Calculated properties

crystal, symmetry, case, functional, remark, result
trigonal Re2AgB3, "P-3m1, trigonal", -, r2SCAN+rVV10, -, density 13.06 g/cm³; energy above competing phases 134 meV/atom; cohesive energy 6.56 eV/atom; states at Fermi level 0.44 per eV per atom
rhombohedral ScZrN2, "R-3m, rhombohedral", -, r2SCAN+rVV10, -, width of the clear window above the lowest plasmon 0.37 eV; width of the hyperbolic range of photon energy 0.00 eV; chroma C* 75; lightness L* 79; redness a* 18; yellowness b* 72
trigonal GeAsH, "P3m1, trigonal", -, r2SCAN+rVV10, -, formation energy 0.07 eV per atom
Ti2Fe2Ir2ZnSi, P4mm, -, r2SCAN, -, density 11.19 g/cm³; energy above competing phases 67 meV/atom; cohesive energy 5.47 eV/atom; states at Fermi level 0.05 per eV per atom
cubic TiTaRu2(331) slab, "Fm-3m, cubic", -, PBEsol, -, surface energy 2.62 J/m²
trigonal Bi6GeTe9I2, "P-3m1, trigonal", -, r2SCAN+rVV10, -, formation energy -0.27 eV per atom
orthorhombic Tl4BaS7, "Pmn21, orthorhombic", -, r2SCAN+rVV10, -, bulk modulus 28 GPa
orthorhombic RbSi3As3, "Pmn21, orthorhombic", "bands: hse06, direction: fastest, kelvin: 300, field: 100, length: 50", ensemble Monte Carlo (on r2SCAN's valleys corrected by HSE06), with couplings borrowed from higher states, maximum drift velocity of electrons 1.16 10⁷ cm/s; field at which electrons reach 90% of their maximum velocity 55 kV/cm; drift velocity of electrons at 100 kV/cm 1.16 10⁷ cm/s; mean energy of electrons at 100 kV/cm 0.150 eV; mean velocity of electrons over their first 50 nm at 100 kV/cm 1.29 10⁷ cm/s; electron mobility along the field by Monte Carlo 340 cm²/(V s)
orthorhombic Sr2SiO4, "Pna21, orthorhombic", -, HSE06, -, calculated least direct gap 6.22 eV
Ti6C2N, P42/mnm, -, "r2SCAN, from the Fermi surface", -, mean plasma frequency 3.55 eV
cubic AgScSe2, "Fd-3m, cubic", -, HSE06, -, calculated band gap 1.98 eV
monoclinic Sn23O44(100) slab, "P2/m, monoclinic", -, r2SCAN, -, surface energy 0.04 J/m²
cubic RuAl3, "Pm-3m, cubic", -, r2SCAN, -, volume 14.1 Å³ per atom
cubic LuPtN, "F-43m, cubic", -, r2SCAN+rVV10, -, formation energy -0.55 eV per atom
trigonal AuSbTe, "P3m1, trigonal", -, anisotropic Eliashberg theory in PBEsol, -, superconducting temperature by anisotropic Eliashberg theory 2.2 K
hexagonal K4Pt3S5, "P63/mcm, hexagonal", -, r2SCAN, -, net magnetic moment 0.00 μB per atom
triclinic CH2O2F2·HF, "P-1, triclinic", -, r2SCAN+rVV10, -, volume 9.6 Å³ per atom
orthorhombic TlNbSe3, "Pnma, orthorhombic", -, HSE06, -, calculated band gap 0.54 eV
WAl2C2, P-6m2, -, r2SCAN, -, formation energy -0.06 eV per atom
orthorhombic CsYAgTe3(130) slab, "Cmcm, orthorhombic", -, r2SCAN+rVV10, -, work function 4.87 eV
Ca3NdTbTe3Se2, R3m, "wavelength: 633, thickness: 10", r2SCAN, -, redness a* 4; yellowness b* -15; chroma C* 15; share of sunlight that a flat surface absorbs 65 %; transmittance of daylight through a film 10 nm thick 90 %; width of the hyperbolic range of photon energy 0.65 eV
Ba3P, C2/m, -, r2SCAN+rVV10, the magnetic order is undecided, net magnetic moment 0.25 μB per atom
monoclinic In8Pb2Bi, "C2/m, monoclinic", -, r2SCAN, -, formation energy 0.03 eV per atom
triclinic RbLaIn4I8, "P1, triclinic", -, r2SCAN+rVV10, -, calculated least direct gap 2.22 eV
cubic Rb2BiNbO6, "Fm-3m, cubic", -, HSE06, -, net magnetic moment 0.00 μB per atom
AsPo2, P21/c, -, r2SCAN+rVV10, -, net magnetic moment 0.00 μB per atom
Pa2SbAs, R-3m, -, r2SCAN+rVV10, -, volume 26.3 Å³ per atom
RbPrSe4, C2, -, HSE06, -, "strongest Raman line above 50 cm⁻¹ in HSE06 243 cm⁻¹; scattering efficiency of the strongest Raman line above 50 cm⁻¹ in HSE06 102849 10⁻⁹ per cm and steradian; scattering efficiency of all the Raman lines above 50 cm⁻¹, longitudinal ones aside, in HSE06 150564 10⁻⁹ per cm and steradian; share of the strongest Raman line in the spectrum's area, in HSE06 68 %; highest vibration at Γ, without the longitudinal shift, in HSE06 243 cm⁻¹"
LaAsSe, Pnma, -, r2SCAN, -, volume 25.8 Å³ per atom
monoclinic Mn2V3F10, "C2/m, monoclinic", -, r2SCAN+U, -, volume 12.8 Å³ per atom
rhombohedral Co4Sn6Te3S3(11-20) slab, "R3, rhombohedral", spin-restricted, r2SCAN, may be polar, surface energy 0.86 J/m²
trigonal ScIn3Ga6O12N2, "P3m1, trigonal", -, r2SCAN, -, formation energy -1.94 eV per atom